Simulation summary

In4AlAs3Sb2 in Imm2; PBEsol; ΘD (elastic) 232.2 K
ordered K3CuI0.5Br1.5 in C2; PBEsol; ΘD (elastic) 151.9 K